{"compound": "Y3H2", "space_group": "P-3m1", "method": "r2SCAN+rVV10", "E_form [eV atom⁻¹]": -0.41}